Simulation summary

r²SCAN predicts that the Sb_S defect (site 1 of 3) in La3NiInS7 [P63] (1 in 14) (remark: not the ground state) has a lattice parameter a of 10.26 Å, a cell length c of 6.488 Å, an average distance from the dopant site to its nearest neighbor of 2.610 Å and a relative variation of the volume per atom of 4.552 %.
r2SCAN+D3(BJ)-ATM+SOC gives the (001) surface of Nb2VC2 [C2/m] (22.1 Å film) a surface energy γ of 3.01 J m⁻².
PET-OMAD-S (machine-learned potential) predicts that Hf substituting for Ti in TiPd2 [I4/mmm] (1 in 9) has a substitution energy of -0.38 eV.
r²SCAN predicts that the S_F defect (site 1 of 2) in Ba2CdSe2F2 [P-4m2] (1 in 8) has a substitution energy of 6.18 eV.
LDA predicts that a (1 1 0) slab of HgSb2 [I41/amd] (8.2 Å film) has a CBM depth below vacuum of 4.10 eV.
GGA-PBEsol predicts that the Va_Nb⁰ defect in Li3BaNb4O12 [Im-3] (40-atom cell) has a DOS within ~0.4 eV of EF of 0.734 states/eV per atom.
GGA-PBEsol predicts that a (1 0 0) slab of Cs2MgSnTe4 [I-42m] (13.6 Å film) has a surface energy γ of 0.18 J m⁻².
r²SCAN predicts that Br substituting for Se (site 3 of 3) in Cd4Se3Te [R3m] (1 in 12) has a lattice parameter a of 4.447 Å, a cell length c of 43.40 Å, an avg. dopant–NN distance (4 neighbors) of 2.927 Å and a relative variation of the volume per atom of 1.983 %.
HISS gives the (010) surface of Ca2AlNbO6 [P21/c] (10.8 Å film) a theoretical energy band gap of 5.18 eV.
HSE predicts that a (1 1 0) slab of TaRuO4 [I41md] (4.8 Å film) has an ionization energy of 7.13 eV.
LDA gives the Bi_Ge defect in GeSi6C [Amm2] (1 in 4) a DOS within ~0.4 eV of EF of 0.139 states/eV per atom.
HSE predicts that the Cd_Al defect (site 2 of 2) in Ga2Al3N5 [Imm2] (1 in 15) (remark: doubtful: it includes the strain energy of another functional's geometry) has a substitution energy of 6.61 eV.
PBEsol+DMFT predicts that the Cu_Fe defect in Fe2MnSnN [P4/mmm] (1 in 12) has a largest local d moment surviving at long times in the paramagnet of 1.732 Bohr magnetons and a largest instantaneous d-electron local moment of 2.513 Bohr magnetons.
PET-OMat-S (machine-learned potential) gives LaGaSe2 [Pmc21] a ΔEf of -1.40 eV/atom.
GGA-PBEsol gives a (0001) slab of Sr3RhN3 [P63/m] (13.1 Å film) a DOS within ~0.2 eV of EF of 0.863 states/eV per atom.
r2SCAN+D3(BJ) gives SbSeCl [P21/m] (remark: doubtful: it relaxed to a cell whose proportions differ from the given one's by over 8%) an average volume per atom of 28.4 A^3/atom.
HSE predicts that the Y_Sc defect (5-fold site) in Sc2Te [I4/mmm] (1 in 20) has a DOS within ~0.4 eV of EF of 0.700 states/eV per atom.
r²SCAN predicts that Au substituting for Pd (12-fold site) in Pd5AgSi [P4/mmm] (1 in 20) has a DOS within ~0.4 eV of EF of 0.424 states/eV per atom.
PBEsol+D3(BJ) gives an atomically thin sheet of Cu2Sb2Se5 [C2/m] (2 layers) a DOS within ~0.2 eV of EF of 0.553 states/eV per atom.
r2SCAN+D3(BJ) gives an atomically thin sheet of HfPtS3Se [Pm] (1 layer) a harmonic average of the effective mass of holes over crystal directions of 0.773 mₑ.
DD-r2SCANH gives B1 BaO a theoretical largest energy gap near the Fermi level of 4.332 eV and a theoretical energy separation between the highest filled and lowest empty states of 4.332 eV. Experimentally, BaO (Fm-3m) has a band gap of 4.2 eV (single crystal).
r2SCAN+D3(BJ)-ATM predicts that Cd substituting for Zn in Mg5Ag2Zn [Pbam] (1 in 4) has a DOS within ~0.4 eV of EF of 0.278 states/eV per atom.
AM05 gives the S_Se defect (next to 3 Ba and 3 La) in BaLa2Se3 [P-3m1] (1 in 12) a DOS within ~0.4 eV of EF of 0.457 states/eV per atom.
LDA predicts that PdPtSn4 [P4/mmm] has a DOS within ~0.4 eV of EF of 0.419 states/eV per atom.